Simulation summary

## tetragonal Ba2 Cs1 La1 Ni8 P8 (P4/nmm)
r2SCAN results
energy of formation: -0.8 eV/atom